PBE predicts that a neutral Al interstitial (Al(i)) in S-phase MgCuAl2 (pure-element reservoirs, 32-atom supercell) (remark: doubtful: it includes the strain energy of another functional's geometry) has a formation enthalpy of 2.1 eV. PBE gives a (010) slab of nickel monosilicide (NiSi) (No. 59) (slab thickness = 9.9 Å) a density of states within about 0.2 eV of the Fermi energy of 0.375 states/eV per atom. MS2 predicts that an isolated sheet of WSSe (No. 156) (thickness of 4 layers) (remark: doubtful) has an ionization potential (IP) of 3.5 eV. r2SCAN gives O on the N site (ON) in rocksalt zirconium(III) nitride (No. 225) (1 in every 16 substituted) a density of states within about 0.4 eV of the Fermi energy of 0.311 states/eV per atom.